Calculated properties

Within SevenNet-l3i5 (machine-learned potential), the (100) face of NbMo (Cmmm) (9.7 Å film) is found to have a γ_surf of 2.51 J m⁻².

The (010) face of ordered In0.5Al0.5P0.5As0.5 (Pm) (6.1 Å film) was studied in PBE (remark: doubtful: it includes the strain energy of another functional's geometry), where its γ_surf equals 0.68 J m⁻².

The (001) face of cassiterite (SnO2) (9.6 Å film) was studied in SCAN (remark: doubtful: it includes the strain energy of another functional's geometry), where its γ_surf equals 2.17 J m⁻².

The (001) face of C49 ZrSi2 (5.5 Å film) was studied in r2SCAN (remark: doubtful: it includes the strain energy of another functional's geometry), where its γ_surf equals 1.70 J m⁻².

The (100) surface of HfZrO4 (Cmmm) (10.4 Å film) was studied in rev-vdW-DF2, where its γ_surf equals 1.44 J m⁻².

Within PBE, the (100) face of YGaAlN3 (P2_1) (15.3 Å film) is found to have a γ_surf of 1.55 J m⁻².

Within RPBE, the (11-20) surface of ZrNbBSi (R3m) (6.8 Å film) (remark: doubtful: it includes the strain energy of another functional's geometry) is found to have a γ_surf of 2.14 J m⁻².

Within r2SCAN, the (11-20) face of AuCuSn2 (P312) (3.7 Å film) is found to have a γ_surf of 0.60 J m⁻².

The (100) face of Li2CaSiO4 (I-42m) (12.6 Å film) was studied in PBEsol, where its γ_surf equals 1.07 J m⁻².

Within PBEsol, the (111) face of Pt3Au (Pm-3m) (6.9 Å film) (remark: doubtful: it includes the strain energy of another functional's geometry) is found to have a γ_surf of 1.76 J m⁻².

Within PBEsol, the (11-20) face of HfWN2 (P-6m2) (4.4 Å film) (remark: doubtful: it includes the strain energy of another functional's geometry) is found to have a γ_surf of 2.96 J m⁻².

Within LDA, the (11-20) face of InSc2N3 (P3m1) (3.4 Å film) is found to have a γ_surf of 1.63 J m⁻².

Within r2SCAN+rVV10, the (11-20) face of TiS (P-6m2) (4.9 Å film) (remark: doubtful: it includes the strain energy of another functional's geometry) is found to have a γ_surf of 1.82 J m⁻².

The (100) face of Ni3Sn (Pmmn) (10.5 Å film) was studied in LDA (remark: doubtful: it includes the strain energy of another functional's geometry), where its γ_surf equals 1.86 J m⁻².

Within PBEsol, the (100) surface of FeCoPd (I4mm) (4.3 Å film) (remark: doubtful: it includes the strain energy of another functional's geometry) is found to have a γ_surf of 2.18 J m⁻².

Within PET-OMat-S (machine-learned potential), the (010) face of ordered PtGe0.5Si0.5 (P2_1/m) (3.6 Å film) is found to have a γ_surf of 0.81 J m⁻².